Calculated properties

When the (0001) surface of Sr3CoC3N3 (space group P63/m) (5.3 Å film) is calculated with N12-SX, the computed band-gap energy is 0.82 eV.
We ran r²SCAN on a (0001) slab of Pt₂NiCu₉ intermetallic (space group P3̄m1) (film thickness 18.8 Å) and found that its density of states within about 0.2 eV of the Fermi energy is 0.432 states/eV per atom.
When a neutral vacancy on the Pd sublattice (site 5 of 5) in TiPd₁₂Sn₃ intermetallic (space group P4/mmm) (supercell size: 32 atoms) is calculated with r²SCAN, the density of states within about 0.4 eV of the Fermi energy is 0.303 states/eV per atom.
When In4Ga3AlSb8 (space group Pm) is calculated with HSE, the computed largest Eg near the Fermi energy is 0.447 eV and the computed electronic gap between occupied and empty levels is 0.447 eV.
When the neutral H interstitial in ordered InP₀.₄As₀.₂Sb₀.₄ (space group Cm) (supercell size: 30 atoms) is calculated with HSE, the computed largest Eg near the Fermi energy is 0.201 eV and the computed electronic gap between occupied and empty levels is 0.000 eV.
We ran LDA+U on a neutral vacancy on the U sublattice in double perovskite Ba₂UZnO₆ (supercell size: 40 atoms) (remark: doubtful: the moment doesn't fit the electron count, so bands are partly filled on this k-mesh) and found that its total spin moment per cell is 0.670 Bohr magnetons and its largest on-site spin moment is 0.044 Bohr magnetons.
When a (100) slab of RhAu₃Cu₄ intermetallic (space group C2/m) (film thickness 4.0 Å) is calculated with GGA-PBEsol, the density of states within about 0.2 eV of the Fermi energy is 0.682 states/eV per atom.
We ran r2SCAN+SOC on B substituting for S in a sheet of CoTeS (1 in 12) (remark: doubtful) and found that its E_vac − EF is 4.54 eV.
When a neutral Cl interstitial in manganese chloride MnCl₄ (space group P2/c) (supercell size: 30 atoms) is calculated with DD-r2SCANH, the computed largest Eg near the Fermi energy is 1.699 eV, the computed electronic gap between occupied and empty levels is 1.699 eV, the total spin moment per cell is 19 Bohr magnetons and the largest on-site spin moment is 3.774 Bohr magnetons.
When Ca3Ag2Ga (space group P4/mmm) is calculated with HSE, the bulk modulus B0 is 36 GPa.
When Pb₃SnS₃Se (space group R3m) is calculated with PET-OMAD-S (machine-learned potential), the lowest ω_opt(Γ) (< 0 if imaginary) is 34.10 cm⁻¹.
We ran r²SCAN on the (100) surface of CaFeCoC2 (space group I-4m2) (5.1 Å film) and found that its γ_surf is 2.18 J m⁻².
We ran HSE on O-site F in α-PbO₂ (sublattice concentration 1/16) and found that its computed electronic gap between occupied and empty levels is 0.000 eV.
When the hafnium titanium chromium carbide HfTi₂CrC₄ (space group C2/m) is calculated with GGA-PBEsol, the density of states within about 0.2 eV of the Fermi energy is 0.434 states/eV per atom, the spin polarization near the Fermi level is 39.36 %, the G_VRH is 175.6 GPa, the VRH Young's modulus is 427.8 GPa, the largest on-site spin moment is 1.093 Bohr magnetons and the Poisson's ratio (Hill) is 0.218.
We ran HSE on NbW2Mo (space group Fm-3m) and found that its density of states within about 0.2 eV of the Fermi energy is 0.323 states/eV per atom and its ⟨vF⟩ is 9.297 10⁵ m/s.
We ran GGA-PBEsol on a (100) slab of barium copper oxide Ba₂CuO₃ (space group Immm) (film thickness 3.8 Å) and found that its γ_surf is 0.68 J m⁻².
When the (110) surface of Nb2CN (space group Cmc21) (4.1 Å film) is calculated with r²SCAN, the mean NN distance is 2.085 Å, the height difference between the highest and lowest nuclei in the film is 2.974 Å and the minimum distance between any two atoms is 2.033 Å.
We ran PET-MAD-S 1.6 (machine-learned potential) on ordered GeMgSe₀.₅STe₀.₅ (space group Cm) and found that its bulk modulus B0 is 47 GPa.
We ran HSE on CaMg₂Pt intermetallic (space group Pnma) and found that its density of states within about 0.4 eV of the Fermi energy is 0.408 states/eV per atom.
Experimentally, undoped Cu2HgSnSe4 (stannite, I-42m) has a band gap of 0.17 eV (300 K, direct). We ran HSE on Zr substituting for Cu in stannite Cu2HgSnSe4 (space group I-42m) (25% Zr) and found that its computed largest Eg near the Fermi energy is 0.757 eV and its computed electronic gap between occupied and empty levels is 0.000 eV.
We ran HSE on the (100) surface of Cs2MgBr4 (space group I4/mmm) (8.0 Å film) and found that its computed direct gap Eg,dir is 4.676 eV.
We ran HSE12s on a neutral Cu-on-Au antisite (next to 1 Au, 1 Cu and 6 Sn) in CoAu2CuSn4 (space group P3m1) (32-atom cell) and found that its density of states within about 0.4 eV of the Fermi energy is 0.339 states/eV per atom.
We ran MACE-MPA-0 (machine-learned potential) on ordered Hg₀.₄Mg₀.₆S₀.₂Te₀.₆Se₀.₂ (space group Pm) and found that its S-wave velocity of the polycrystalline material is 1.686 km s⁻¹ and its θD from elastic constants is 176.9 K.
When the tungsten molybdenum vanadium telluride W₂MoVTe₈ (space group P3m1) is calculated with r²SCAN, the largest on-site spin moment is 1.238 Bohr magnetons.
We ran PET-OMat-S (machine-learned potential) on VW₈ intermetallic (space group I4/mmm) (remark: without LO-TO splitting) and found that its top zone-centre optical mode is 280 cm⁻¹.
When Al-site Ge in CoNiCuAl intermetallic (space group F4̄3m) (sublattice concentration 1/8) is calculated with r²SCAN, the a-axis length is 5.629 Å, the average bond length at the dopant site (8 nearest neighbors) is 2.408 Å and the relative change in mean atomic volume is 0.060 %.
When AgAuS2 (space group C2/m) is calculated with SevenNet-0 (machine-learned potential), the lowest ω_opt(Γ) (< 0 if imaginary) is 34.76 cm⁻¹.
We ran GGA-PBEsol on Ta2AgAl3 (space group P63/mmc) and found that its V/N is 15.6 Å³/atom.
We ran r2SCAN+rVV10 on a (001) slab of calcium magnesium germanide CaMgGe (space group Pnma) (film thickness 8.3 Å) and found that its ionization potential is 2.66 eV.
When a (110) slab of BaPdCuGa₂ intermetallic (space group P4/nmm) (film thickness 4.4 Å) is calculated with r²SCAN, the density of states within about 0.2 eV of the Fermi energy is 0.428 states/eV per atom.
We ran r²SCAN on a thin (110)-oriented layer of MgNi₂Ga intermetallic (around 8 angstroms thick, outermost gallium swapped out for aluminum) and found that its E_vac − EF is 4.34 eV.
When a (101̄0) slab of tungsten iron phosphide W₂Fe₃P (space group P6₃/mmc) (film thickness 4.1 Å) is calculated with GGA-PBEsol, the density of states within about 0.2 eV of the Fermi energy is 1.276 states/eV per atom, the spin polarization near the Fermi level is -21.21 % and the largest on-site spin moment is 1.999 Bohr magnetons.